DFT results

[PBE] ordered Ge₀.₄Si₀.₆C (P3m1), +1.5% equibiaxial strain in (0001): cell volume per atom = 11.5 Å³ per atom
[rev-vdW-DF2] BiRuO₃ (P4mm): cell volume per atom = 12.8 Å³ per atom